Sb substituting for Si at the coincidence interface of Si-terminated NiSi2(111) with N-terminated TiN(111), substituting for Si 1.2 Å from the interface plane, one solute atom per 0.88 nm², matched at 7:12 surface cells, rotated by 10.9°, TiN strained by -2.8% and -2.8%; r2SCAN (remark: not checked against measurements; an idealized interface, with no sites tried inside the TiN); solute segregation energy, referenced to a substitutional site in bulk NiSi2 (negative values favour segregation): -1.36 eV